Pb(111)/Zr-terminated Zr₂SnC(0001) stack by r2SCAN+rVV10 => separation work 2.89 J/m^2, min(W_sep, 2γ_metal) 0.93 J/m^2, equilibrium wetting angle θeq 0 °, interface distance d_int 2.56 Å
SrMg(100) (Pm3̄m) deposited on CrN(100) (Fm3̄m) by r2SCAN+rVV10 (remark: this method failed a lab check: work of separation) => ideal work of separation (W_sep) 1.79 J/m^2